dimerized silicon (100)-(2×1) with one Si–H bond per dimer atom, reaction Si-H* + SiH2(NHtBu)2 → Si-SiH2(NHtBu)* + tBuNH2 (ligand exchange on a hydrogen-ended surface), 1.18 nm² surface cell / r2SCAN+rVV10 / μ_after − μ_before for the surface in this step (per cell, outward component, without any gaseous product): 0.26 e Å
low-cristobalite SiO2(101) carrying 4.9 single (Q³) SiOH groups per 100 Å², reaction O-Ga(NMe2)2* + NH3 → O-Ga(NH2)(NMe2)* + HNMe2 (co-reactant's ligand exchange; following O-H* + Ga(NMe2)3 → O-Ga(NMe2)2* + HNMe2; the grafted Ga is bonded to one O and one OH of the surface), 1.63 nm² surface cell / r2SCAN+rVV10 / μ_after − μ_before for the surface in this step (per cell, outward component, without any gaseous product): -0.13 e Å
unterminated a-Al2O3 slab, etch step (*Cl)(*O)(*OH)2AlCl2 → the surface without it + AlCl3(g) (AlCl3 leaving; once the site has reacted with 3 HCl), at the Al that starts bonded to O at 1.87, O at 1.94, O at 1.99, Cl at 2.25, Cl at 2.35 and Cl at 2.43 Å, whose 1.94 Å bond breaks, whose 1.87 Å bond breaks, whose 1.99 Å bond breaks, 1.11 nm² cell / r2SCAN+rVV10 (remark: one patch of a glass that a learned potential made) / outward dipole difference per cell, μ_final − μ_initial, between the surfaces after and before the step, with any gaseous product desorbed: 0.81 e Å
Ge(100)-(2×1), with one H on each dimer atom, etch step (*Ge)2(*GeH)Ge(OH) + H2O(g) + NH3(g) → (*Ge)(*GeH)Ge(OH)2 + *GeH + NH3(g) (H2O breaking the Ge-Ge back bond, with NH3 as the proton's relay), 1.28 nm² cell / r2SCAN+rVV10 / outward dipole moment of the cell at the TS relative to the unreacted surface: 0.16 e Å / Hirshfeld charge on the reacting O atom at the transition state: -0.29 e / Hirshfeld charge on the reacting N atom at the transition state: -0.17 e / outward dipole difference per cell, μ_final − μ_initial, between the surfaces after and before the step, with any gaseous product desorbed: -0.10 e Å
β-Si3N4(0001) with respective NH2 and NH surface densities of 6.0 and 6.0 nm⁻², reaction N-H* + Ti(C5Me5)(OMe)3 → N-Ti(C5Me5)(OMe)2* + MeOH (first ligand exchange), 1.50 nm² surface cell / r2SCAN+rVV10 / μ_after − μ_before for the surface in this step (per cell, outward component, without any gaseous product): 0.20 e Å